First-principles data

Ba2Pb2As2O [No. 139], with the lattice vectors of Ba2Ca2As2O / r2SCAN / average nearest-neighbor distance 2.751 Å / average nearest-neighbor distance at the 2-coordinate Pb site 2.359 Å
Sc4SeTe2 [No. 166], +1% biaxial (11-20) strain at constant perpendicular cell length / PBEsol / average nearest-neighbor distance 2.825 Å / shortest bond length from Se to its first coordination sphere 2.691 Å / distance from selenium to the furthest atom in its first coordination sphere 2.701 Å
Ag12CuAu [Cmmm], +1% uniaxial strain along [100], other dimensions held / r2SCAN / average nearest-neighbor distance 2.865 Å / shortest bond length from Au to its first coordination sphere 2.826 Å / distance from gold to the furthest atom in its first coordination sphere 2.895 Å
iron monoboride (FeB) [No. 63], under uniaxial strain of +1.5% in the [010] direction, other dimensions fixed / PBEsol / average nearest-neighbor distance 1.968 Å / shortest bond length from B to its first coordination sphere 1.821 Å / distance from boron to the furthest atom in its first coordination sphere 1.821 Å
intermetallic CoCuAl3 [No. 107], with the lattice vectors of RuCuAl3 / r2SCAN / average nearest-neighbor distance 2.547 Å / average nearest-neighbor distance at the 14-coordinate Co site 2.759 Å
BeHgGe2N4 [No. 21] / r2SCAN (remark: doubtful) / average nearest-neighbor distance 1.776 Å / average nearest-neighbor distance at the 2-coordinate Ge site 1.698 Å
Rb2ZnSnTe4 [I-42m], on the lattice of Rb2CdSnTe4 / PBEsol / average nearest-neighbor distance 2.966 Å / average nearest-neighbor distance at the 4-coordinate Zn site 2.720 Å
SrCaSnPbTe4 [No. 10], under uniaxial strain of +3% in the [010] direction, other dimensions fixed / HSE06 / average nearest-neighbor distance 3.232 Å / shortest bond length from Pb to its first coordination sphere 3.297 Å / distance from lead to the furthest atom in its first coordination sphere 3.333 Å
calcium indium aluminum selenide CaInAlSe4 [No. 82], +2% biaxial (100) strain at constant perpendicular cell length / HSE06 / average nearest-neighbor distance 2.497 Å / shortest bond length from In to its first coordination sphere 2.598 Å / distance from indium to the furthest atom in its first coordination sphere 2.604 Å
lanthanum yttrium scandium oxide La2YScO6 [No. 187], under uniaxial strain of -3% in the [0001] direction, other dimensions fixed / HSE06 / average nearest-neighbor distance 2.228 Å / shortest bond length from Sc to its first coordination sphere 2.180 Å / distance from scandium to the furthest atom in its first coordination sphere 2.180 Å
lead magnesium tin telluride Pb2MgSnTe4 [No. 160], with the lattice vectors of Pb2CdSnTe4 / PBEsol / average nearest-neighbor distance 3.112 Å / average nearest-neighbor distance at the 6-coordinate Mg site 3.016 Å
intermetallic V4CuNi3 [No. 42], +1.5% biaxial (001) strain at constant perpendicular cell length / r2SCAN / average nearest-neighbor distance 2.506 Å / shortest bond length from Cu to its first coordination sphere 2.512 Å / distance from copper to the furthest atom in its first coordination sphere 2.664 Å
caesium hexafluoroplatinate(IV) (Cs2PtF6) [No. 225], with the lattice vectors of Cs2NiF6 / PBEsol / average nearest-neighbor distance 2.214 Å / average nearest-neighbor distance at the 6-coordinate Pt site 1.952 Å
intermetallic Ti2Ru7 [No. 69], with the lattice vectors of Ti2Co7 / r2SCAN / average nearest-neighbor distance 2.348 Å / mean first-shell distance ⟨R⟩ for the Ru site 2.568 Å
Sc3SiS2 [No. 71], +1% biaxial (001) strain at constant perpendicular cell length / r2SCAN / average nearest-neighbor distance 2.663 Å / shortest bond length from S to its first coordination sphere 2.674 Å / distance from sulfur to the furthest atom in its first coordination sphere 2.682 Å
strontium ruthenium iron oxide SrRuFeO6 [No. 163], -4.5% biaxial (0001) strain at constant perpendicular cell length / HSE06 / average nearest-neighbor distance 1.883 Å / shortest bond length from Ru to its first coordination sphere 1.897 Å / distance from ruthenium to the furthest atom in its first coordination sphere 1.897 Å
CuMn2O4 [Fd-3m], spins up-up-down-down / PBEsol / average nearest-neighbor distance 1.935 Å
La2Ru4GeSb3 [P-4m2], on the lattice of La2Ni4GeSb3 / r2SCAN / average nearest-neighbor distance 2.672 Å / mean first-shell distance ⟨R⟩ for the Ru site 2.529 Å
WP2 [Cmc21], +2.25% shear strain between [001] and [100] / r2SCAN / average nearest-neighbor distance 2.259 Å / shortest bond length from P to its first coordination sphere 2.152 Å / distance from phosphorus to the furthest atom in its first coordination sphere 2.152 Å
barium ruthenium oxide Ba2Ru3O8 [No. 12], -3.6% biaxial (001) strain at constant perpendicular cell length / r2SCAN / average nearest-neighbor distance 2.035 Å / shortest bond length from O to its first coordination sphere 1.927 Å / distance from oxygen to the furthest atom in its first coordination sphere 2.085 Å
Cd3SeTe2 [No. 164], with the lattice vectors of Sn3SeTe2 / r2SCAN / average nearest-neighbor distance 3.101 Å / average nearest-neighbor distance at the 6-coordinate Cd site 3.128 Å
YTaN2O [No. 99], with the lattice vectors of LaTaN2O / HSE06 / average nearest-neighbor distance 2.036 Å / average nearest-neighbor distance at the 4-coordinate Y site 2.337 Å
niobium chromium nitride Nb3CrN4 [No. 166], with the lattice vectors of Hf3CrN4 / PBEsol / average nearest-neighbor distance 2.179 Å / average nearest-neighbor distance at the 6-coordinate Nb site 2.218 Å
AgGaSe2O8 [No. 12], under uniaxial strain of +3.6% in the [001] direction, other dimensions fixed / HSE06 / average nearest-neighbor distance 1.720 Å / shortest bond length from Ga to its first coordination sphere 1.925 Å / distance from gallium to the furthest atom in its first coordination sphere 2.007 Å
intermetallic Ni2Fe [No. 10], +3.6% shear deformation between [010] and [001] / PBEsol / average nearest-neighbor distance 2.427 Å / shortest bond length from Ni to its first coordination sphere 2.420 Å / distance from nickel to the furthest atom in its first coordination sphere 2.525 Å
Hf4AgIn3 [I4/mmm], +3% biaxial strain in the (100) plane, other dimensions held / r2SCAN / average nearest-neighbor distance 3.112 Å / shortest bond length from Hf to its first coordination sphere 3.108 Å / distance from hafnium to the furthest atom in its first coordination sphere 3.208 Å
intermetallic Ti4AlGa [No. 65], with the lattice vectors of V4AlGa / r2SCAN / average nearest-neighbor distance 2.617 Å / average nearest-neighbor distance at the 9-coordinate Ti site 2.652 Å
Ir4SiGe [No. 31], +1.8% shear deformation between [100] and [001] / r2SCAN / average nearest-neighbor distance 2.450 Å / shortest bond length from Si to its first coordination sphere 2.402 Å / distance from silicon to the furthest atom in its first coordination sphere 2.536 Å
bismuth molybdenum nitride BiMoN3 [No. 40], under uniaxial strain of +2% in the [100] direction, other dimensions fixed / HSE06 / average nearest-neighbor distance 1.937 Å / shortest bond length from N to its first coordination sphere 1.768 Å / distance from nitrogen to the furthest atom in its first coordination sphere 2.080 Å
BaCu2Si [Pmmn], on the lattice of BaNi2Si / r2SCAN / average nearest-neighbor distance 2.576 Å / average nearest-neighbor distance at the 6-coordinate Cu site 2.417 Å
intermetallic Ta5Mn3 [No. 123], under uniaxial strain of +2.25% in the [001] direction, other dimensions fixed / r2SCAN / average nearest-neighbor distance 2.668 Å / shortest bond length from Ta to its first coordination sphere 2.666 Å / distance from tantalum to the furthest atom in its first coordination sphere 3.465 Å
C15 ScIr2, with the lattice vectors of UIr2 / PBEsol / average nearest-neighbor distance 2.778 Å / average nearest-neighbor distance at the 16-coordinate Sc site 3.115 Å